With DFT-PBEsol, we obtain for the (100) facet of MoNi3 (space group Pmmn) (8.4 Å film) an average DOS within approximately ±0.2 eV of the Fermi level of 0.902 states/eV per atom. Calculations on a 2D sheet of BiSb3Se2Te4 (space group Pm) (1 layer) with PBEsol+D3 yield a CBM depth below vacuum of 4.35 eV.